When ordered RuGe₀.₇₅Si₀.₂₅ [R3, #146] (-1.5% biaxial strain in the (0001) plane) is calculated with GW (G0W0 from PBE) (remark: doubtful: the step to a band edge, which was taken from another method's bands, may not hold here), the calculated band gap is 0.2 eV. We ran TPSS on ReCoSi₂ [P2₁, #4] and found that its calculated band gap is 0.0 eV.